DFT results

monoclinic Al$_2$GaInBSb$_5$ (Cm, #8) was studied in mBJ, where its hole effective mass (harmonic mean over directions) equals 0.162 m_0. triclinic C$_4$H$_5$IN$_2$O (P$\bar{1}$, #2) (-3% (010) biaxial strain) was studied in r2SCAN+D3(BJ)-ATM, where its hole effective mass (harmonic mean over directions) equals 3.070 m_0, its energy relative to the unstrained structure equals 1.938 meV per atom and its ⟨σ$_∥$⟩ (tension positive) equals -0.940 GPa.